Computed values

| Compound | Space group | Functional | Remark | CH4 dissociated-state energy with the fragments next to each other (r2SCAN meta-GGA) [eV] |
|---|---|---|---|---|
| CeZnAsN(1 0 2) surface | #129 | DFT-r2SCAN | on (102), C next to Zn, H to As | 1.32 |